Crystal & Space group & Functional & Compression modulus [GPa] & expt. \\
\hline
Al2FeTe4 & #166 & r2SCAN+rVV10 & 30 & - \\
BeMn16Ca7As16 & #6 & DFT-r2SCAN & 59 & - \\
NbO5As & #85 & DFT-r2SCAN & 59 & - \\
Al2SbAs & P-4m2 & r2SCAN+rVV10 & 66 & - \\
CsZnI3 & Cmc21 & r2SCAN+rVV10 & 12 & - \\
CaGe38TcTe8Se32 & #1 & DFT-r2SCAN & 19 & - \\
SnAuCa4K2Sb2 & #139 & r2SCAN+rVV10 & 28 & - \\
Sn8Ti3HfO16 & #21 & DFT-r2SCAN & 71 & - \\
P4O6S & #14 & r2SCAN+rVV10 & 12 & - \\
YNa10Sb9Te20 & #15 & DFT-r2SCAN & 33 & - \\
NaSbO3·H2O & C2/m & r2SCAN+rVV10 & 68 & - \\
VGaSi7O18 & #1 & r2SCAN+rVV10 & 38 & - \\
lead(II) titanate (PbTiO3) & #148 & r2SCAN+U+rVV10 & 47 & PbTiO3 (P4mm): bulk modulus = 81.56 GPa \\
olivine-type beryllium aluminium oxide & - & r2SCAN+rVV10 & 239 & bulk modulus = 240 GPa (chrysoberyl, single crystal, 298 K, adiabatic) \\
Co2Fe3Mn3Zr4 & #187 & DFT-r2SCAN & 117 & - \\
AlCo6Ti & #225 & DFT-r2SCAN & 181 & - \\
Al3Zr3N & #227 & DFT-r2SCAN & 144 & - \\
IrNi & #62 & DFT-r2SCAN & 269 & - \\
SnAl2O5 & #63 & DFT-r2SCAN & 187 & - \\
TlFe7Sc15GeS32 & Cm & DFT-r2SCAN & 75 & - \\
ZnNiO2 & R-3m & r2SCAN+U & 202 & - \\
TcSn16Zr6CeO48 & #12 & DFT-r2SCAN & 197 & - \\
Ti2LiO2N & #194 & DFT-r2SCAN & 161 & - \\
MgBiTeI3 & #156 & r2SCAN+rVV10 & 19 & - \\